We ran PET-OMat-S (machine-learned potential) on Rh2MgS4 (Fd-3m, no. 227) and found that its polycrystalline P-wave velocity is 5.677 km/s, its transverse acoustic velocity vT in polycrystalline form is 2.820 km/s and its elastic-constant Debye temperature TD is 354.7 K.
We ran GFN1-xTB (tight binding) on PbCu7 (Fm-3m, no. 225) and found that its polycrystalline P-wave velocity is 3.425 km/s, its transverse acoustic velocity vT in polycrystalline form is 1.587 km/s and its elastic-constant Debye temperature TD is 213.2 K.
When Ni2Pd3Fe (Cmmm, no. 65) is calculated with PBEsol, the polycrystalline P-wave velocity is 5.518 km/s, the transverse acoustic velocity vT in polycrystalline form is 2.880 km/s and the elastic-constant Debye temperature TD is 409.8 K.
When double perovskite NbCoSr2O6 (Fm-3m, no. 225) is calculated with PET-OMat-S (machine-learned potential), the polycrystalline P-wave velocity is 6.911 km/s, the transverse acoustic velocity vT in polycrystalline form is 3.966 km/s and the elastic-constant Debye temperature TD is 570.1 K.